tetragonal Sr₂CuCoN₂ [P4₂/mnm] | r²SCAN | ρ 5.26 g/cm³ | energy above the convex hull of competing phases 13 meV atom⁻¹ | cohesive energy of the solid 4.19 eV/atom | total DOS at the Fermi energy 0.03 per eV per atom
beta-zirconium [Im-3m] | r²SCAN | ρ 6.62 g/cm³ | energy above the convex hull of competing phases 132 meV atom⁻¹ | total DOS at the Fermi energy 1.69 per eV per atom; vs lab value: density = 6.47 g/cm³ (β, bcc, high-temperature phase, actual measurement temperature unclear)
trigonal LaScTeO₆ [P-31c] | r²SCAN | ρ 5.33 g/cm³ | energy above the convex hull of competing phases 7 meV atom⁻¹ | cohesive energy of the solid 5.74 eV/atom
orthorhombic Sc₄SiS₂ [Cmc2₁] | r²SCAN | ρ 3.33 g/cm³ | energy above the convex hull of competing phases 32 meV atom⁻¹ | cohesive energy of the solid 5.30 eV/atom | total DOS at the Fermi energy 0.66 per eV per atom
triclinic W₃TeO₁₂ [P1] | r2SCAN+U | ρ 7.18 g/cm³ | energy above the convex hull of competing phases 13 meV atom⁻¹
hexagonal Zr₄GeC₃ [P6₃/mmc] | r²SCAN | ρ 6.62 g/cm³ | energy above the convex hull of competing phases -3 meV atom⁻¹ | cohesive energy of the solid 7.16 eV/atom | total DOS at the Fermi energy 0.24 per eV per atom
LiSc3Ru2 [P4/mmm] | r²SCAN | ρ 5.07 g/cm³ | energy above the convex hull of competing phases 18 meV atom⁻¹ | cohesive energy of the solid 4.83 eV/atom | total DOS at the Fermi energy 0.48 per eV per atom
B2 ScPt [Pm-3m] | r²SCAN | ρ 11.25 g/cm³ | energy above the convex hull of competing phases 15 meV atom⁻¹ | cohesive energy of the solid 6.15 eV/atom | total DOS at the Fermi energy 0.54 per eV per atom
MnFe5Al6 [C2/m] | r²SCAN | ρ 5.42 g/cm³ | energy above the convex hull of competing phases 64 meV atom⁻¹ | cohesive energy of the solid 4.21 eV/atom | total DOS at the Fermi energy 0.48 per eV per atom
monoclinic niobium ditelluride [C2/m] | vdW-DF3-opt2 | ρ 7.40 g/cm³ | energy above the convex hull of competing phases -51 meV atom⁻¹ | total DOS at the Fermi energy 0.40 per eV per atom; vs lab value: density = 7.6 g/cm³
KTeCl5 [Cc] | r²SCAN | ρ 2.60 g/cm³ | energy above the convex hull of competing phases 45 meV atom⁻¹ | cohesive energy of the solid 2.53 eV/atom
trigonal Sc₆O [P-31m] | r2SCAN+rVV10 | ρ 3.27 g/cm³ | energy above the convex hull of competing phases 17 meV atom⁻¹ | cohesive energy of the solid 4.94 eV/atom | total DOS at the Fermi energy 0.79 per eV per atom